Computed values

Y4CuZn3 (P4/mmm) by DFT (r2SCAN) => Re εr at 633 nm wavelength 1.0, imaginary dielectric function ε2(633 nm) 15
Nb3Al3C (Fd-3m) by DFT (r2SCAN) => Re εr at 633 nm wavelength 3.5, imaginary dielectric function ε2(633 nm) 23
LaMg3Zn (P21/m) by DFT (r2SCAN) => Re εr at 633 nm wavelength -13, imaginary dielectric function ε2(633 nm) 21
Nb14MoPd (P4/mmm) by DFT (r2SCAN) => Re εr at 633 nm wavelength -12, imaginary dielectric function ε2(633 nm) 28
Sc4Al3Sn (Pmm2) by DFT (r2SCAN) => Re εr at 633 nm wavelength 0.59, imaginary dielectric function ε2(633 nm) 14
CaMn2Ga9 (P6/mmm) by DFT (r2SCAN) => Re εr at 633 nm wavelength 5.2, imaginary dielectric function ε2(633 nm) 33
Ca3Au4Zn7 (C2/m) by DFT (r2SCAN) => Re εr at 633 nm wavelength -16, imaginary dielectric function ε2(633 nm) 15
Pd3B (Pnma) by DFT (r2SCAN) => Re εr at 633 nm wavelength -8.0, imaginary dielectric function ε2(633 nm) 19
Y3Mg3IrPtCu (P-6) by DFT (r2SCAN) => Re εr at 633 nm wavelength -6.6, imaginary dielectric function ε2(633 nm) 20
CaRuIrB2 (I-4m2) by DFT (r2SCAN) => Re εr at 633 nm wavelength 7.7, imaginary dielectric function ε2(633 nm) 9.1
AuSn3P (P21/m) by r²SCAN+rVV10 => Re εr at 633 nm wavelength -5.5, imaginary dielectric function ε2(633 nm) 23
LaIr2Zn2 (P4/mmm) by DFT (r2SCAN) => Re εr at 633 nm wavelength -6.6, imaginary dielectric function ε2(633 nm) 25
Zr6IrIn2 (P-62m) by DFT (r2SCAN) => Re εr at 633 nm wavelength 2.0, imaginary dielectric function ε2(633 nm) 19
LaPt3AuB (P6/mmm) by DFT (r2SCAN) => Re εr at 633 nm wavelength -2.7, imaginary dielectric function ε2(633 nm) 18
La2PtAu3Sn4 (P-4m2) by DFT (r2SCAN) => Re εr at 633 nm wavelength -2.6, imaginary dielectric function ε2(633 nm) 19
Hf3Al (P63/mmc) by DFT (r2SCAN) => Re εr at 633 nm wavelength 0.53, imaginary dielectric function ε2(633 nm) 18
NaPt2Ga2 (P4/mbm) by DFT (r2SCAN) => Re εr at 633 nm wavelength -4.3, imaginary dielectric function ε2(633 nm) 9.9
BaCuAsF (P4/nmm) by DFT (r2SCAN) => Re εr at 633 nm wavelength 5.7, imaginary dielectric function ε2(633 nm) 0.89
Mo4Fe3 (P6/mmm) by DFT (r2SCAN) => Re εr at 633 nm wavelength -7.8, imaginary dielectric function ε2(633 nm) 32
ordered Ag3Ga0.25Al0.75 (P4/mmm) by DFT (r2SCAN) => Re εr at 633 nm wavelength -18, imaginary dielectric function ε2(633 nm) 10
L21 Cu2HfAl by DFT (r2SCAN) => Re εr at 633 nm wavelength -1.4, imaginary dielectric function ε2(633 nm) 19
CaIn2Ge (P4/mmm) by DFT (r2SCAN) => Re εr at 633 nm wavelength -23, imaginary dielectric function ε2(633 nm) 18
Y2NiSn4 (Amm2) by DFT (r2SCAN) => Re εr at 633 nm wavelength 0.98, imaginary dielectric function ε2(633 nm) 24
Sc2Fe3Ru (R-3m) by DFT (r2SCAN) => Re εr at 633 nm wavelength -6.8, imaginary dielectric function ε2(633 nm) 25
Ag3ZnGa3 (P63/m) by DFT (r2SCAN) => Re εr at 633 nm wavelength -32, imaginary dielectric function ε2(633 nm) 26
zirconium(IV) telluride (C2/m) by r²SCAN+rVV10 => Re εr at 633 nm wavelength 0.46, imaginary dielectric function ε2(633 nm) 16
La5NiAg4 (P4/mmm) by DFT (r2SCAN) => Re εr at 633 nm wavelength -2.7, imaginary dielectric function ε2(633 nm) 14
LaRh6Sb4 (P-6m2) by DFT (r2SCAN) => Re εr at 633 nm wavelength 6.8, imaginary dielectric function ε2(633 nm) 22
SrPtAl (P213) by DFT (r2SCAN) => Re εr at 633 nm wavelength 0.77, imaginary dielectric function ε2(633 nm) 12
Fe5AlSi4 (P4/mmm) by DFT (r2SCAN) => Re εr at 633 nm wavelength 12, imaginary dielectric function ε2(633 nm) 16
CaAu5Zn2 (Immm) by DFT (r2SCAN) => Re εr at 633 nm wavelength -16, imaginary dielectric function ε2(633 nm) 14
Sc3Ni2Cu (P4/mmm) by DFT (r2SCAN) => Re εr at 633 nm wavelength -0.96, imaginary dielectric function ε2(633 nm) 5.9